With r2SCAN-D4//ωB97X-D3(BJ), we obtain for the gas-phase ion-pair formation e⁻ + ScH(iPr)2 → ScH(iPr)⁺ + iPr⁻ + e⁻ (remark: not checked against measurements) a thermochemical threshold at 0 K of 8.56 eV. With HSE06 on r2SCAN geometries, we obtain for an O atom (bonded to 2 In and 2 Zn; 2.88 Å from the defect) at an O vacancy with one H 4.2 Å away (charge -1; as H on metal; the missing O was bonded to 2 In and 2 Zn; the metals nearest to the vacant site are In at 1.6 Å, Zn at 2.0 Å, Zn at 2.5 Å, In at 3.1 Å and Zn at 3.3 Å) in amorphous In-Zn oxide (In:Zn = 1:2) (remark: such values missed their lab check; a learned potential made the glass; it may ionize in a larger cell; metals trap two of the electrons, and in HSE06 such forms are almost never as stable as charge +1) a ¹⁷O quadrupolar coupling constant C_Q of 2.99 MHz. With r2SCAN, we obtain for a •N≡Si2Ga dangling bond with an added H, near the interface of Si3N4 on polar-face Al0.25Ga0.75N (1.1 Å into the amorphous Si3N4 from interface 1, the metal face, (0001), of Al0.25Ga0.75N against Si3N4) (remark: one site in one model; this method missed its lab check) a N–H bond length in charge state 0 of 1.033 Å, a harmonic ν(N-H) at charge state 0 of 3077 cm-1, an anharmonic ν(N-H), q = 0 of 2803 cm-1, a harmonic N-D stretching-mode wavenumber in the 0 charge state of 2249 cm-1 and an anharmonic N-deuterium stretching vibrational frequency in the 0 charge state of 2103 cm-1. Calculations on Au on Si's site next to Ga on Si's site in diamond cubic Si (Fd-3m) (net spin 2 μB at charge 0 and 1 μB at charge -1) with DD-r2SCAN (remark: the spin is unsure) yield a generalized coordinate change ΔQ, charge states 0/-1 of 2.30 amu^½ Å and a largest shift in atomic position between the relaxed 0 and -1 charge states of 0.12 Å.